First-principles data

We ran DD-RSH-CAM on a neutral vacancy on the oxygen sublattice (V_O) (site 1 of 4) in ScInGe₂O₇ (No. 5) (33-atom host supercell) and found that its theoretical maximum bandgap in the neighbourhood of the Fermi energy is 4.767 eV and its theoretical E_LUMO − E_HOMO is 4.767 eV.

When ilmenite-type zinc metagermanate (No. 148) is calculated with r²SCAN+D3(BJ), the volume per atom is 9.8 A^3/atom.

When a (10-10) slab of magnesium germanide (No. 189) (6.2 Å thick film) is calculated with r²SCAN+SOC, the γ_surf is 0.94 J/m2.

We ran GGA-PBEsol on MgPt₂Ni (No. 139) and found that its electronic DOS in a window of about ±0.2 eV centered on the Fermi energy is 1.027 states/eV per atom, its mean Fermi speed is 2.544 10⁵ m/s, its spin polarisation in the vicinity of the Fermi level is -58.82 %, its G_VRH is 76.51 GPa, its E_VRH is 201.9 GPa and its second-order elastic constant C11 is 261.4 GPa.

We ran r²SCAN on Ta₂V₂Si₄As₃P (No. 107) and found that its density is 7.706 g/cm3, its average distance from each atom to its closest neighbor is 2.545 Å, its lattice constant a is 4.851 Å, its lattice constant c is 15.24 Å, its average distance from As to its 9 nearest neighbors is 2.784 Å and its average distance from P to its 9 nearest neighbors is 2.778 Å.

When a neutral vacancy on the thallium sublattice (V_Tl) (site 1 of 2) in ScTl₂BiS₄ (No. 10) (32-atom cell, μ_i = μ_i(pure element)) is calculated with GGA-PBEsol, the ΔE_f is 0.98 eV.

When the (001) surface of TiCuB (Cmcm) (6.0 Å film) is calculated with r²SCAN, the electronic DOS in a window of about ±0.2 eV centered on the Fermi energy is 0.638 states/eV per atom.

We ran r²SCAN+SOC on La substituting for Y (20-fold site) in YCuAl2 (C2/m) (1 in 9) (remark: doubtful: it includes the strain energy of another functional's geometry) and found that its substitution energy E_sub is -0.01 eV.

When the (010) surface of W3Mo2Ni (Amm2) (4.8 Å film) is calculated with GGA-PBEsol, the electron work function is 4.42 eV.

When substitutional hafnium on the niobium site (Hf_Nb) in Zr₄NbC₅ (No. 139) (1-in-5 replacement) is calculated with SG4, the electronic DOS in a window of about ±0.4 eV centered on the Fermi energy is 0.210 states/eV per atom.

We ran GGA-PBEsol on IST (No. 71) and found that its volume per atom is 28.5 A^3/atom.

We ran rev-vdW-DF2 on Sb substituting for Te (site 3 of 4) in NbMo2Se2Te4 (P3m1) (1 in 16) (remark: doubtful: the cells may differ in a second way, such as a distortion that only some of them made, so their differences needn't come from the stated change) and found that its electronic DOS in a window of about ±0.4 eV centered on the Fermi energy is 0.566 states/eV per atom.

When a neutral hydrogen interstitial (Hᵢ) in Au₅Al (No. 189) (36-atom host supercell, Au-rich regime) is calculated with GGA-PBEsol, the ΔE_f is 0.82 eV.

We ran GGA-PBEsol on a neutral vacancy on the zinc sublattice (V_Zn) in YPdZnGe₂ (No. 119) (25-atom host supercell) and found that its electronic DOS in a window of about ±0.4 eV centered on the Fermi energy is 0.278 states/eV per atom.

We ran DSH on SnGe₄SiN₈ (No. 216) and found that its theoretical maximum bandgap in the neighbourhood of the Fermi energy is 3.735 eV and its theoretical E_LUMO − E_HOMO is 3.735 eV.

When substitutional scandium on the molybdenum site (Sc_Mo) in TaWMo₂Se₈ (No. 44) (1-in-4 replacement) is calculated with r²SCAN+D3(BJ)-ATM (remark: doubtful: the cells may differ in a second way, such as a distortion that only some of them made, so their differences needn't come from the stated change), the electronic DOS in a window of about ±0.4 eV centered on the Fermi energy is 0.471 states/eV per atom.